compound & symmetry & system & theory & remark & result \\
\hline
bare Mo(110) & - & C atom (bonded to N and 2 C, and to Mo of the surface; C-N 1.40 Å, C-C 1.41 to 1.45 Å, C-surface Mo 2.19 Å) of intact adsorbed benzotriazole, coverage 0.89 per nm² & r²SCAN on r²SCAN+rVV10 geometries & - & ground-state Bader charge of C 0.25 e; Q$_{Bader}$ of C (final state, incl. core-hole charge) -0.88 e; extra electrons in the adsorbate's Bader volumes with the core hole relative to the ground state (overestimate of charge transfer) 0.92 \\
α-cristobalite SiO$_{2}$(101) surface with 4.9 single silanol groups per nm² & - & C atom (in C16H41N4Nb; bonded to 2 H, N and C; C-N 1.46 Å, C-C 1.53 Å; one of 5 alike) of reacted Nb(NtBu)(NEt2)3 (turned into C16H41N4Nb (with H2 from the slab, on O)), adsorption density 0.61 nm⁻² & r²SCAN on r²SCAN+rVV10 geometries & other products may be lower & ground-state Bader charge of C 0.40 e; Q$_{Bader}$ of C (final state, incl. core-hole charge) -0.74 e; extra electrons in the adsorbate's Bader volumes with the core hole relative to the ground state (overestimate of charge transfer) 0.12; CLS_max − CLS_min for C 1s over like atoms (initial state) 0.36 eV \\
4H-carborundum & - & fluorine at the carbon position, 4H polytype, charge +1, on the C site with 4 Si at 1.89 Å, atom: C with 4 Si at 1.86 to 1.91 Å, 3.2 Å from the defect & r²SCAN & - & ground-state Bader charge of C -2.71 e; change in C Bader charge relative to the perfect crystal 0.02 e \\
Ir & Fm-3m & interstitial C, most stable site, C next to 6 Ir & r²SCAN & - & Bader charge on C -0.61 e; V$_{Bader}$(C) 6.2 Å3 \\
bare monoclinic HfO2(001) & - & C atom (bonded to 3 H and C; one of 2 alike) of intact adsorbed acetylacetone (enol), coverage 0.95 per nm² & r²SCAN on r²SCAN+rVV10 geometries & the surface is metastable, as it has a lower form; at best metastable, as a reacted form is lower; a bond of the surface opens & ground-state Bader charge of C 0.00 e; Q$_{Bader}$ of C (final state, incl. core-hole charge) -1.10 e; extra electrons in the adsorbate's Bader volumes with the core hole relative to the ground state (overestimate of charge transfer) 0.18; CLS_max − CLS_min for C 1s over like atoms (initial state) 0.25 eV \\
bare Ru(0001) & - & C atom (in C14H17Ru; bonded to 3 H and C) of the adsorbed product of the step Ru(EtCp)2 → C14H17Ru* + H* (Ru(EtCp)2 dissociates at a C-H bond of an ethyl's CH3), coverage 0.99 per nm² & r²SCAN on r²SCAN+rVV10 geometries & the product may have lower forms & ground-state Bader charge of C 0.03 e \\
CoSi$_{2}$(111) without adsorbates, its outer trilayer consisting of one Co plane between two Si planes & - & C atom (in CH3AlCl; bonded to 3 H and Al) of reacted AlMe2Cl (split into CH3AlCl (on Co and Si) and CH3 (on Si)), adsorption density 0.91 nm⁻² & r²SCAN on r²SCAN+rVV10 geometries & other products may be lower & ground-state Bader charge of C -0.72 e; Q$_{Bader}$ of C (final state, incl. core-hole charge) -1.37 e; extra electrons in the adsorbate's Bader volumes with the core hole relative to the ground state (overestimate of charge transfer) 0.55 \\
Si(100)-(2×1), with one H on each dimer atom & - & C atom (in C3CoNO4; bonded to O and Co; one of 3 alike) of reacted Co(CO)3(NO) (inserted into a surface Si-Si bond), coverage 0.85 per nm² & r²SCAN on r²SCAN+rVV10 geometries & other products may be lower; less sure, as electrons probably drifted into a level that the hole pulls down & Q$_{Bader}$ of C (final state, incl. core-hole charge) 0.38 e; extra electrons in the adsorbate's Bader volumes with the core hole relative to the ground state (overestimate of charge transfer) 0.40 \\
gaseous (1,3-cyclohexadiene)(methylcyclopentadienyl)iridium (Ir(MeCp)(chd)) & - & C atom (bonded to H, 2 C and Ir; C-C 1.42 to 1.43 Å, C-Ir 2.27 Å; one of 2 alike), one molecule in free space & r²SCAN on r²SCAN+rVV10 geometries & - & ground-state Bader charge of C -0.15 e; Q$_{Bader}$ of C (final state, incl. core-hole charge) -1.24 e \\
bare α-Al$_{2}$O$_{3}$ (0001) substrate & - & C atom (bonded to H, 2 C and N; one of 2 alike) of intact adsorbed SiH3(NiPr2), adsorption density 0.73 nm⁻² & r²SCAN on r²SCAN+rVV10 geometries & at best metastable, as a reacted form is lower & ground-state Bader charge of C 0.26 e; Q$_{Bader}$ of C (final state, incl. core-hole charge) -0.77 e; extra electrons in the adsorbate's Bader volumes with the core hole relative to the ground state (overestimate of charge transfer) 0.09; CLS_max − CLS_min for C 1s over like atoms (initial state) 0.08 eV \\
amorphous Si3N4 with 4.3 NH2 and 4.3 NH per nm² & - & C atom (in C4H8O; bonded to 3 H and C) of reacted butanal (inserted into a surface Si-N bond), coverage 0.86 per nm² & r²SCAN on r²SCAN+rVV10 geometries & one small patch, and a learned potential made the glass; the surface is metastable, as it has a lower form; other products may be lower & ground-state Bader charge of C 0.10 e; Q$_{Bader}$ of C (final state, incl. core-hole charge) -1.12 e; extra electrons in the adsorbate's Bader volumes with the core hole relative to the ground state (overestimate of charge transfer) 0.12 \\